Computed values

reaction SiH2I2* → SiHI2* + H* on Si-terminated PtSi(011) (axes b < a < c) precovered with 17.7 Pt per nm², slab cell with a surface area of 1.58 nm²
functional: harmonic transition-state theory on rev-vdW-DF2
remark: this method missed its lab check on clean surfaces' barriers; an adsorbed state may be short-lived; it may split as it lands; the saddle is mainly another motion than the bond's breaking
log10 of the forward rate constant in s⁻¹ (200 °C): 12.3
log10 of the forward rate constant in s⁻¹ (300 °C): 12.3
log10 of the forward rate constant in s⁻¹ (400 °C): 12.3